1. zinc-blende Si0.5Ge0.5, (110) surface, hydrogen-terminated film, 5.9 Å thick: PBE surface energy relative to the bulk and H2 molecules 0.225 J/m²